Computed values

Within DFT (r2SCAN), LaMg2Ga2 (I4/mmm) is found to have an electrons per atom (filled shells, La 5d) of 2.2, a band centre from the Fermi level (filled shells, La 5d) of -1.81 eV, an electrons per atom (filled shells, La 4f) of 0.1, a band centre from the Fermi level (filled shells, La 4f) of -1.26 eV, an electrons per atom (filled shells, Ga 4s) of 1.3 and a band centre from the Fermi level (filled shells, Ga 4s) of -6.41 eV.
Within r2SCAN+rVV10, C21H15BrOS (P-1) is found to have an electrons per atom (filled shells, C 2p) of 2.8, a band centre from the valence band top (filled shells, C 2p) of -5.09 eV, an electrons per atom (filled shells, H 1s) of 0.7, a band centre from the valence band top (filled shells, H 1s) of -6.12 eV, an electrons per atom (filled shells, O 2p) of 4.2 and a band centre from the valence band top (filled shells, O 2p) of -5.89 eV.
Within DFT (r2SCAN), cubic HfTiCoRh (F-43m) is found to have an electrons per atom (filled shells, Hf 5d) of 3.1, a band centre from the Fermi level (filled shells, Hf 5d) of -3.01 eV, an electrons per atom (filled shells, Ti 3d) of 2.8, a band centre from the Fermi level (filled shells, Ti 3d) of -2.32 eV, an electrons per atom (filled shells, Co 3d) of 7.8 and a band centre from the Fermi level (filled shells, Co 3d) of -2.62 eV.
Within DFT (r2SCAN), BaSrCuGeSi2 (Fmmm) is found to have an electrons per atom (filled shells, Ba 5p) of 6.0, a band centre from the Fermi level (filled shells, Ba 5p) of -13.36 eV, an electrons per atom (filled shells, Cu 3d) of 9.8, a band centre from the Fermi level (filled shells, Cu 3d) of -3.18 eV, an electrons per atom (filled shells, Ge 4s) of 1.5 and a band centre from the Fermi level (filled shells, Ge 4s) of -8.63 eV.
orthorhombic La<sub>3</sub>SeS<sub>2</sub> (Immm) was studied in r2SCAN+rVV10, where its electrons per atom (filled shells, La 5d) equals 2.1, its electrons per atom (filled shells, La 4f) equals 0.2, its band centre from the Fermi level (filled shells, La 4f) equals -2.37 eV, its electrons per atom (filled shells, Se 4p) equals 4.4, its band centre from the Fermi level (filled shells, Se 4p) equals -4.44 eV and its electrons per atom (filled shells, S 3p) equals 4.5.
Within r2SCAN+U, Li2CeCoO4 (I-42m) is found to have an electrons per atom (filled shells, Ce 5d) of 1.6, a band centre from the valence band top (filled shells, Ce 5d) of -3.35 eV, an electrons per atom (filled shells, Ce 4f) of 0.9, a band centre from the valence band top (filled shells, Ce 4f) of -1.79 eV, an electrons per atom (filled shells, Co 3d) of 7.2 and a band centre from the valence band top (filled shells, Co 3d) of -2.69 eV.
orthorhombic MgCrBO<sub>4</sub> (Pnma) was studied in r2SCAN+U, where its electrons per atom (filled shells, Cr 3d) equals 4.1, its band centre from the valence band top (filled shells, Cr 3d) equals -2.03 eV, its electrons per atom (filled shells, B 2p) equals 1.0, its band centre from the valence band top (filled shells, B 2p) equals -5.73 eV, its electrons per atom (filled shells, O 2p) equals 5.1 and its band centre from the valence band top (filled shells, O 2p) equals -3.62 eV.
Within DFT (r2SCAN), triclinic Ca<sub>5</sub>(AsO<sub>4</sub>)<sub>3</sub>F apatite is found to have an electrons per atom (filled shells, F 2p) of 5.8 and a band centre from the valence band top (filled shells, F 2p) of -2.26 eV.
tetragonal Fe<sub>2</sub>Pt<sub>9</sub>Ga (P4/mmm) was studied in DFT (r2SCAN), where its electrons per atom (filled shells, Fe 3d) equals 6.3, its band centre from the Fermi level (filled shells, Fe 3d) equals -4.24 eV, its electrons per atom (filled shells, Pt 5d) equals 9.0, its band centre from the Fermi level (filled shells, Pt 5d) equals -3.61 eV, its electrons per atom (filled shells, Ga 4s) equals 1.3 and its band centre from the Fermi level (filled shells, Ga 4s) equals -6.98 eV.
tetragonal YHf<sub>2</sub>Ga<sub>2</sub> (P4/mbm) was studied in DFT (r2SCAN), where its electrons per atom (filled shells, Y 4d) equals 2.1, its band centre from the Fermi level (filled shells, Y 4d) equals -1.43 eV, its electrons per atom (filled shells, Hf 5d) equals 3.0, its band centre from the Fermi level (filled shells, Hf 5d) equals -1.56 eV, its electrons per atom (filled shells, Ga 4s) equals 1.1 and its band centre from the Fermi level (filled shells, Ga 4s) equals -6.64 eV.
hexagonal CePt<sub>4</sub>B (P6/mmm) was studied in DFT (r2SCAN), where its electrons per atom (filled shells, Ce 5d) equals 2.0, its band centre from the Fermi level (filled shells, Ce 5d) equals -3.57 eV, its electrons per atom (filled shells, Ce 4f) equals 1.1, its band centre from the Fermi level (filled shells, Ce 4f) equals -0.49 eV, its electrons per atom (filled shells, Pt 5d) equals 8.9 and its band centre from the Fermi level (filled shells, Pt 5d) equals -3.76 eV.
Within r2SCAN+rVV10, orthorhombic BaCuMnTe<sub>3</sub> (Cmcm) is found to have an electrons per atom (filled shells, Te 5s) of 1.9, a band centre from the Fermi level (filled shells, Te 5s) of -11.05 eV, an electrons per atom (filled shells, Te 5p) of 4.9 and a band centre from the Fermi level (filled shells, Te 5p) of -2.64 eV.
Within DFT (r2SCAN), A15 Nb3Al (Pm-3n) is found to have an electrons per atom (filled shells, Nb 4d) of 4.3, a band centre from the Fermi level (filled shells, Nb 4d) of -1.84 eV, an electrons per atom (filled shells, Al 3p) of 2.2 and a band centre from the Fermi level (filled shells, Al 3p) of -2.50 eV.
trigonal Cs<sub>3</sub>PbHg<sub>2</sub>F<sub>9</sub> (P-3m1) was studied in DFT (r2SCAN), where its electrons per atom (filled shells, Cs 5p) equals 6.0, its band centre from the valence band top (filled shells, Cs 5p) equals -7.00 eV, its electrons per atom (filled shells, Pb 6s) equals 1.8, its band centre from the valence band top (filled shells, Pb 6s) equals -5.21 eV, its electrons per atom (filled shells, Pb 6p) equals 0.7 and its band centre from the valence band top (filled shells, Pb 6p) equals -4.36 eV.
Within r2SCAN+rVV10, orthorhombic K<sub>2</sub>CuGeBr<sub>5</sub> (Cmc2<sub>1</sub>) is found to have an electrons per atom (filled shells, Ge 4p) of 1.6, an electrons per atom (filled shells, Br 4p) of 5.5 and a band centre from the valence band top (filled shells, Br 4p) of -3.54 eV.
Within DFT (r2SCAN), tetragonal LaNi<sub>2</sub>Ge<sub>2</sub> (P4/nmm) is found to have an electrons per atom (filled shells, La 5d) of 2.3, a band centre from the Fermi level (filled shells, La 5d) of -2.83 eV, an electrons per atom (filled shells, La 4f) of 0.2, a band centre from the Fermi level (filled shells, La 4f) of -1.87 eV, an electrons per atom (filled shells, Ni 3d) of 8.9 and a band centre from the Fermi level (filled shells, Ni 3d) of -1.97 eV.
tetragonal SrPdPtIn<sub>2</sub> (P4/nmm) was studied in DFT (r2SCAN), where its electrons per atom (filled shells, Pd 4d) equals 9.4, its band centre from the Fermi level (filled shells, Pd 4d) equals -2.96 eV, its electrons per atom (filled shells, Pt 5d) equals 9.2, its band centre from the Fermi level (filled shells, Pt 5d) equals -3.12 eV, its electrons per atom (filled shells, In 5s) equals 1.3 and its band centre from the Fermi level (filled shells, In 5s) equals -5.73 eV.
Within DFT (r2SCAN), orthorhombic CaReO<sub>3</sub> (Imm2) is found to have an electrons per atom (filled shells, Re 5d) of 4.7, a band centre from the valence band top (filled shells, Re 5d) of -4.66 eV, an electrons per atom (filled shells, O 2p) of 5.0 and a band centre from the valence band top (filled shells, O 2p) of -4.40 eV.
Within DFT (r2SCAN), monoclinic Ba<sub>8</sub>Mg<sub>2</sub>In (C2/m) is found to have an electrons per atom (filled shells, Ba 5p) of 6.0, a band centre from the Fermi level (filled shells, Ba 5p) of -14.70 eV, an electrons per atom (filled shells, In 5s) of 1.7, a band centre from the Fermi level (filled shells, In 5s) of -5.03 eV, an electrons per atom (filled shells, In 5p) of 3.6 and a band centre from the Fermi level (filled shells, In 5p) of -0.89 eV.
Within r2SCAN+rVV10, monoclinic Fr<sub>2</sub>SnS<sub>4</sub> (C2/m) is found to have an electrons per atom (filled shells, Sn 5s) of 1.2, a band centre from the valence band top (filled shells, Sn 5s) of -8.25 eV, an electrons per atom (filled shells, Sn 5p) of 2.0, an electrons per atom (filled shells, S 3p) of 4.7 and a band centre from the valence band top (filled shells, S 3p) of -2.04 eV.
monoclinic Ba<sub>8</sub>RhIn<sub>2</sub> (C2/m) was studied in DFT (r2SCAN), where its electrons per atom (filled shells, Ba 5p) equals 6.0, its band centre from the Fermi level (filled shells, Ba 5p) equals -14.41 eV, its electrons per atom (filled shells, Rh 4d) equals 9.0, its band centre from the Fermi level (filled shells, Rh 4d) equals -1.71 eV, its electrons per atom (filled shells, In 5s) equals 1.7 and its band centre from the Fermi level (filled shells, In 5s) equals -4.83 eV.
Within DFT (r2SCAN), tetragonal Sc<sub>3</sub>Pd<sub>12</sub>In (P4/mmm) is found to have an electrons per atom (filled shells, Sc 3d) of 1.7, a band centre from the Fermi level (filled shells, Sc 3d) of -2.56 eV, an electrons per atom (filled shells, Pd 4d) of 9.3, a band centre from the Fermi level (filled shells, Pd 4d) of -2.66 eV, an electrons per atom (filled shells, In 5s) of 1.2 and a band centre from the Fermi level (filled shells, In 5s) of -5.62 eV.
orthorhombic SrAuSn<sub>2</sub> (Cmcm) was studied in DFT (r2SCAN), where its electrons per atom (filled shells, Au 5d) equals 9.7, its band centre from the Fermi level (filled shells, Au 5d) equals -5.23 eV, its electrons per atom (filled shells, Sn 5s) equals 1.6, its band centre from the Fermi level (filled shells, Sn 5s) equals -7.57 eV, its electrons per atom (filled shells, Sn 5p) equals 3.1 and its band centre from the Fermi level (filled shells, Sn 5p) equals -2.95 eV.
Within r2SCAN+rVV10, C8H7BrO3 (C2/c) is found to have an electrons per atom (filled shells, Br 4p) of 5.0 and a band centre from the valence band top (filled shells, Br 4p) of -2.40 eV.
Within r2SCAN+rVV10, orthorhombic Sr<sub>2</sub>HgAsP (Cmc2<sub>1</sub>) is found to have an electrons per atom (filled shells, Hg 5d) of 9.9, a band centre from the valence band top (filled shells, Hg 5d) of -7.35 eV, an electrons per atom (filled shells, As 4s) of 1.8, a band centre from the valence band top (filled shells, As 4s) of -10.06 eV, an electrons per atom (filled shells, As 4p) of 4.7 and a band centre from the valence band top (filled shells, As 4p) of -1.61 eV.
Zr6CoSb2 (P-62m) was studied in DFT (r2SCAN), where its electrons per atom (filled shells, Zr 4d) equals 3.1, its band centre from the Fermi level (filled shells, Zr 4d) equals -1.66 eV, its electrons per atom (filled shells, Co 3d) equals 7.8, its band centre from the Fermi level (filled shells, Co 3d) equals -1.89 eV, its electrons per atom (filled shells, Sb 5s) equals 1.5 and its band centre from the Fermi level (filled shells, Sb 5s) equals -10.20 eV.
triclinic SrCaCoO<sub>4</sub> (P-1) was studied in r2SCAN+U, where its electrons per atom (filled shells, Co 3d) equals 6.7, its band centre from the valence band top (filled shells, Co 3d) equals -5.03 eV, its electrons per atom (filled shells, O 2p) equals 5.1 and its band centre from the valence band top (filled shells, O 2p) equals -1.99 eV.
orthorhombic Ti<sub>2</sub>Pd<sub>2</sub>Sn (Cmcm) was studied in DFT (r2SCAN), where its electrons per atom (filled shells, Ti 3d) equals 2.9, its band centre from the Fermi level (filled shells, Ti 3d) equals -1.77 eV, its electrons per atom (filled shells, Pd 4d) equals 9.2, its band centre from the Fermi level (filled shells, Pd 4d) equals -3.60 eV, its electrons per atom (filled shells, Sn 5s) equals 1.4 and its band centre from the Fermi level (filled shells, Sn 5s) equals -8.11 eV.
monoclinic C<sub>5</sub>H<sub>8</sub>BrCuF<sub>2</sub>NO<sub>2</sub> (P2<sub>1</sub>/m) was studied in r2SCAN+rVV10, where its electrons per atom (filled shells, F 2p) equals 5.7 and its band centre from the valence band top (filled shells, F 2p) equals -3.28 eV.
monoclinic AgMn(SeO<sub>4</sub>)<sub>2</sub> (C2/m) was studied in DFT (r2SCAN), where its electrons per atom (filled shells, O 2p) equals 4.9 and its band centre from the valence band top (filled shells, O 2p) equals -4.00 eV.
orthorhombic Sr<sub>3</sub>Rh<sub>3</sub>P<sub>2</sub> (Pnma) was studied in DFT (r2SCAN), where its electrons per atom (filled shells, Rh 4d) equals 8.7, its band centre from the Fermi level (filled shells, Rh 4d) equals -2.43 eV, its electrons per atom (filled shells, P 3p) equals 3.9 and its band centre from the Fermi level (filled shells, P 3p) equals -4.07 eV.
tetragonal HfNbMnFe (P4mm) was studied in DFT (r2SCAN), where its electrons per atom (filled shells, Fe 3d) equals 6.9 and its band centre from the Fermi level (filled shells, Fe 3d) equals -1.79 eV.